First-principles data

Ir₄Sb₃AsTe₄ in No. 8 was studied in DFT-HSE06, where its ΔHf equals -0.6 eV atom⁻¹.
AcInS₂ in No. 11 was studied in DFT-PBEsol, where its theoretical bandgap equals 1.4 eV.